## 2H delafossite copper aluminum oxide, +2.4% axial strain in the [11-20] direction
LDA results
calculated band-gap energy: 1.92 eV

## Pb6S2SeTe3 (space group Pmmm)
BEEF-vdW results
calculated band-gap energy: 0.17 eV